{"formula": "splitting of surface-bound Si2H6 into 2 surface-bound SiH3 fragments on molybdenum(110) with a pre-existing bromine coverage of 3.6 atoms per nm²", "case": "1.12 nm² cell", "xc": "rev-vdW-DF2", "remark": "this method missed its lab check on clean surfaces' barriers; only an estimate, as no saddle converged; further bonds break past the saddle; the top lies below the separated reactants or products", "apparent activation energy relative to the gas-phase reactant [eV]": -2.05}
{"formula": "the reaction Ru(EtCp)(dmpd)* → Ru(EtCp)* + dmpd* on Ru(10-11)", "case": "dmpd: 2,4-dimethylpentadienyl", "xc": "RPBE//rev-vdW-DF2", "remark": "the path may rise further; only an estimate, as no saddle converged", "apparent activation energy relative to the gas-phase reactant [eV]": 1.29}